formula & space group & case & theory & result \\
\hline
cubic Hf1 In1 Li1 Pt1 & F-43m & - & r²SCAN+rVV10 & volume 16.8 Å³/atom \\
trigonal Al3 Ni1 Pt1 Rh1 & P3m1 & -3% (0001) biaxial strain & DFT-LDA & DOS near E_F (about ±0.2 eV) 0.500 states/eV per atom \\
tetragonal Ga1 N1 Sr2 Ti1 & P4/mmm & - & DFT (r2SCAN) & crystallographic density D_x 4.309 g/cm3; average nearest-neighbor distance 2.562 angstrom; lattice parameter a 5.440 angstrom; c-axis lattice parameter 3.996 angstrom; mean distance between the titanium site and the 2 closest atoms 1.998 angstrom \\
Sn3TeS2Se3 & P3m1 & - & DFT-LDA & DOS near E_F (about ±0.2 eV) 0.169 states/eV per atom \\
Sr2MgS3 & P-3m1 & on the lattice of Ca2MgS3 & hybrid DFT (HSE06) & calculated band gap 3.05 eV \\
monoclinic Ag2 Cd1 Se1 Si1 Te3 & Cm & -1.2% (100) biaxial strain & hybrid DFT (HSE06) & longest Si–X distance (X = first-shell neighbor) 2.536 angstrom; (100) out-of-plane strain 1.016 % \\
tetragonal Al4 As7 Ga3 & I-4m2 & - & DFT (PBEsol) & orientationally averaged effective hole mass (harmonic average) 0.167 m_e; G_H 41.00 GPa; Hill-averaged Young's modulus 103.2 GPa; elastic stiffness coefficient c11 133.6 GPa; elastic stiffness coefficient c12 27.26 GPa \\
MgNi3S4 & P-43m & +3% shear strain between [001] and [110] & PET-OMat-S (machine-learned potential) & lowest optical phonon frequency at Γ (imaginary shown as negative) 89.39 cm-1 \\
trigonal C1 Ge3 Si2 & P3m1 & - & hybrid DFT (HSE06) & calculated band gap 0.00 eV \\
tetragonal Ir1 Sc4 Zn3 & P4/mmm & - & r²SCAN+SOC & volume 17.9 Å³/atom \\
monoclinic Ru1 Si1 & P21/c & - & DFT (PBEsol) & electron-phonon resistivity at 300 K 42.7 μΩ·cm \\
tetragonal Al1 As2 B1 & P-4m2 & (100) biaxial strain, ε_∥ = -3%, ε_⊥ = 0 & DFT (r2SCAN) & calculated direct band gap 0.416 eV \\